DFT results

CrTlGeSe₃ (space group P2₁/m, no. 11) / r2SCAN+rVV10 / net magnetization: 0.24 T
SnPt₂LaSb (space group P4/nmm, no. 129) / r²SCAN / reflectivity at 450 nm: 41 % / reflectivity at 550 nm: 49 % / reflectivity at 633 nm: 46 % / reflectivity at 650 nm: 46 %
HgSrK₂Cl₆ (space group R3, no. 146) / r2SCAN+rVV10 / energy spacing of the two uppermost valence bands: 0.00 eV
strontium cobaltate (SrCoO₃) (space group P6₃/mmc, no. 194) / r2SCAN+U / pressure derivative of the band gap: -34.4 meV/GPa / theoretical volumetric deformation potential of the energy gap: 3.52 eV / theoretical volume deformation potential of the minimum direct band gap: 3.54 eV / d ln M/d ln V: 0.93 / bulk modulus −V(∂P/∂V): 102 GPa